First-principles data

Formula; Space group; Theory; ⟨dNN⟩ (Zn site, 4-fold coordination) [Å]
CaZn2Ga2N4; Cm, monoclinic; DFT (r2SCAN); 2.086
Cu2ZnSnS2Se2; C2; DFT (r2SCAN); 2.411